Simulation summary

LDA run on Ga2B2As3Sb (R3m) (remark: doubtful: the gap is so narrow that the bands may be crossed or inverted) finished: theoretical minimum direct band gap = 0.135 eV
PBEsol run on RbClF (I4/mmm), keeping the CsClF lattice (remark: without LO-TO splitting) finished: top zone-centre optical mode = 405 cm^-1